In experiments on HfO2 (PbCl2 type, Pnma), the bulk modulus is 340 GPa. Within MACE-MPA-0+D3(BJ) (machine-learned potential), cubic HfO2 [Fm-3m] is found to have an incompressibility of 259 GPa.
Within DFT (PBEsol), Mn6AlSnC2 [P4/mmm] is found to have a magnetic moment of 0.69 μB/atom.
A 2D slab of MoW3S2Se6 (+3% biaxial strain in its plane) was studied in PW91 (remark: doubtful), where its electron affinity χ equals 4.08 eV.
Within DFT (PBEsol), NbCd [Pmma] is found to have a V/N of 18.5 Å³ per atom.
In the lab, unstrained TiN (B1, Fm-3m) shows a Debye temperature of 636 K (calorimetric, computed per mole of metal atoms, not per mole of all atoms, low-temperature specific heat). In the lab, unstrained TiN (Fm-3m) shows a Poisson's ratio of 0.25, a longitudinal speed of sound of 9.4 km/s (Brillouin scattering) and a transverse speed of sound of 5.72 km/s (Brillouin scattering). In the lab, unstrained TiN (cubic, Fm-3m) shows a C44 of 163 GPa. TiN [Fm-3m] (on the lattice of HfN) was studied in DFT (PBE), where its second-order elastic constant C44 equals 134.4 GPa, its ν (Hill average) equals 0.158, its longitudinal wave velocity of the polycrystalline aggregate equals 7.476 km s⁻¹, its polycrystalline transverse sound velocity equals 4.764 km s⁻¹ and its elastic-constant Debye temperature TD equals 690.4 K.
Zr2PtNiSi4 [Pm] was studied in DFT (PBEsol), where its V/N equals 14.8 Å³ per atom.
Na2VF6 [P-31m] was studied in BLYP (remark: doubtful: it includes the strain energy of another functional's geometry), where its ΔE relative to P-3m1 equals -61.62 meV per atom.
ordered Sc0.75Ga0.25N [R-3m] (on the lattice of Sc3InN4) was studied in optB88-vdW, where its calculated direct band gap equals 1.610 eV.
ZrNbC2 [R-3m] (+1.5% uniaxial strain along [0001], other dimensions held) was studied in optB88-vdW (remark: doubtful: it includes the strain energy of another functional's geometry), where its E_strain equals 1.570 meV per atom.
Within revPBE, KNbS3 [R3m] is found to have a directionally averaged hole effective mass (harmonic mean) of 0.725 m₀.
MoFeSn [P63/mmc] (-3% biaxial strain in the (0001) plane) was studied in DFT (PBEsol), where its V/N equals 14.7 Å³ per atom.
Within AM05, Lu4AlNbO10 [Cc] (remark: doubtful) is found to have a me* of 8.89 m₀.
L12 TiPd3 [Pm-3m] was studied in DFT (PBE), where its mean carrier speed at the Fermi energy equals 2.398 10⁵ m/s.
Within PET-OMAD-S (machine-learned potential), ordered Ge1.5Si1.5N4 [P-6] (-2.25% biaxial strain in the (0001) plane) is found to have a V/N of 11.0 Å³ per atom.
Ag3Cu2In [P-6m2] (-1.5% biaxial strain in the (0001) plane) was studied in PET-OMat-S (machine-learned potential), where its V/N equals 16.7 Å³ per atom.
Within DFT (PBEsol), In2GaAlO6 [R3] (remark: without LO-TO splitting) is found to have a highest optical phonon frequency at Γ of 646 1/cm.
Ti10FeSb5 [I422] was studied in DFT (PBE), where its magnetic moment equals 0.07 μB/atom.
Within DFT (PBEsol), InGa2Al2P5 [R3m] is found to have a directionally averaged hole effective mass (harmonic mean) of 0.302 m₀.
Within rev-vdW-DF2, h-BN (remark: doubtful) is found to have a directionally averaged hole effective mass (harmonic mean) of 0.953 m₀.
In3PAs2 [P3m1] (P3m1 order with 33% unlike pairs) was studied in PBE+D3, where its V/N equals 28.2 Å³ per atom.
LiTiO2 [P4/mmm] was studied in DFT (PBEsol), where its incompressibility equals 210 GPa.
Within DFT (PBE), a sheet of SnSe2 (-1.2% biaxial strain in its plane) (remark: without LO-TO splitting) is found to have a highest optical phonon frequency at Γ of 256 1/cm.
Hf3VC4 [Pm-3m] was studied in r2SCAN meta-GGA, where its formation energy equals -0.91 eV atom⁻¹.
Within rigid-ion Morse (force field), Zr2GeSiO8 [I-4] (-3% biaxial strain in the (001) plane) is found to have a V/N of 9.9 Å³ per atom.